Simulation summary

[r2SCAN meta-GGA] RbTlC₄O₄ (Cm): density = 4.07 g/cm³, cohesive energy = 5.35 eV/atom
[r2SCAN meta-GGA] LaMgIn (P6̄2m): density = 5.36 g/cm³, cohesive energy = 3.22 eV/atom, states at Fermi level = 0.136 per eV per atom
[r2SCAN meta-GGA] CaDyS₂ (Fd3̄m): density = 5.10 g/cm³, energy above competing phases = 21 meV/atom, states at Fermi level = 0.34 per eV per atom
[r²SCAN+rVV10] Na3AlF6 (C2/m): density = 2.51 g/cm³, cohesive energy = 4.58 eV/atom; vs experiment: Na3AlF6 (cryolite, monoclinic, P21/c): density 2.9 g/cm³
[r²SCAN+rVV10] CePdBi (F4̄3m): density = 9.51 g/cm³, energy above competing phases = -72 meV/atom, cohesive energy = 4.78 eV/atom
[r2SCAN meta-GGA] A15 Mo₃Ge: density = 9.91 g/cm³, states at Fermi level = 0.49 per eV per atom; vs experiment: density 9.7 g/cm³ (cubic)
[r2SCAN meta-GGA] Sc₂ZrO₅ (P1̄): density = 4.63 g/cm³, energy above competing phases = 24 meV/atom, cohesive energy = 7.28 eV/atom
[r2SCAN meta-GGA] Ca7Mg5Te4O24 (R3): density = 4.63 g/cm³, energy above competing phases = 35 meV/atom
[r2SCAN meta-GGA] LiSn3 (Cmce): density = 6.19 g/cm³, energy above competing phases = 120 meV/atom, cohesive energy = 2.85 eV/atom, states at Fermi level = 0.45 per eV per atom
[r²SCAN+rVV10] Sc₂PCl₂ (P3̄m1): density = 3.01 g/cm³, energy above competing phases = -53 meV/atom, cohesive energy = 5.08 eV/atom, states at Fermi level = 0.28 per eV per atom
[r2SCAN meta-GGA] CaYRh₄Sn₂ (P4/mmm): density = 9.08 g/cm³, cohesive energy = 5.00 eV/atom, states at Fermi level = 0.61 per eV per atom
[r2SCAN meta-GGA] Ba2CaF6 (P-3m1): density = 4.48 g/cm³, energy above competing phases = 49 meV/atom, cohesive energy = 5.43 eV/atom